## Mg2GeSiO6 (space group P21/c), (010) surface, 7.6 Å film
DFT (PBEsol) results
computed band-gap energy: 2.6 eV

## Mo5Sc (space group Cmmm), neutral V_Sc defect, supercell size: 36 atoms, chemical potential limit: Sc-rich
hybrid DFT (HSE06) results
remark: doubtful: it includes the strain energy of another functional's geometry
E_form: 4.1 eV